Simulation summary

r2SCAN0 predicts that NaLiCd2I6 in Cm has a computed band-gap energy of 4.3 eV. PBEsol predicts that K2Li2SeTe in P4mm (under uniaxial strain of +2.4% in the [110] direction) (remark: without LO-TO splitting) has a highest Γ-point phonon frequency of 344 cm⁻¹. PBEsol gives ordered Mg0.5Zn0.5Zr in P4/mmm an average volume per atom of 19 Å³ per atom. HISS predicts that Rh2PtNiAl4 in R-3m has a density of states within about 0.2 eV of the Fermi energy of 0.420 states/eV per atom. PBEsol predicts that In3P2Sb in Imm2 has a Hill-averaged shear modulus G_H of 27.45 GPa, a modulus of elasticity (Hill average) of 70.95 GPa, a Poisson's ratio (Voigt–Reuss–Hill average) of 0.292, a H_V (empirical estimate) of 4.145 GPa, an aggregate compressional wave velocity V_P of 4.244 km/s and a v_t (polycrystal) of 2.300 km/s. r2SCAN predicts that In2Ga3AlAs6 in P-4m2 has an a-axis lattice constant of 4.107 Å, a lattice parameter c of 17.50 Å, a density of 5.149 g cm⁻³ and a mean nearest-neighbor separation of 2.495 Å. r2SCAN predicts that AlGeP in P3m1 (remark: without LO-TO splitting) has a highest Γ-point phonon frequency of 440 cm⁻¹. r2SCAN gives Ba2AlAu in Amm2 (same cell size and shape as Ba2MgAu) a mean nearest-neighbor separation of 3.021 Å and a ⟨d⟩ from the Al site to its 2 NNs of 2.641 Å.